crystal & system & theory & remark & initial-state average ICOHP of the back bonds to Ga left unbroken, for surface N that gains 1 added H neighbours [eV] & avg. ICOHP (N–Ga back bonds, intact), after modification, surface N bound to 1 added H [eV] \\
\hline
GaN(10-10):OH,H (one OH per top Ga, one H per top N) + 4.1 HCl nm⁻² & cell area 0.99 nm² & r2SCAN+rVV10 & a rebuilt layer, which a real surface needn't reach; from a provisional projection & -5.72 & -5.62 \\